First-principles data

We ran r2SCAN on Nb5TaGe4 (P4/m) and found that its enthalpy of formation is -0.48 eV per atom.